Calculated properties

Ru-Ni-Pd compound RuNiPd [No. 42] by AM05 => density of states within about 0.2 eV of the Fermi level 1.746 states/eV per atom, mean Fermi velocity 2.748 10⁵ m/s, largest spin moment on one atom 0.001 μB
Al4 As1 N3 [No. 8] by PBEsol => density of states within about 0.2 eV of the Fermi level 0.065 states/eV per atom